[r2SCAN+rVV10] amorphous Si67Al33 oxide (remark: a learned potential made the glass): density = 2.305 g/cm³, Young's modulus = 81.2 GPa, mean coordination of the cations = 4.04, mean bond length = 1.667 Å, formation energy = -3.00 eV/atom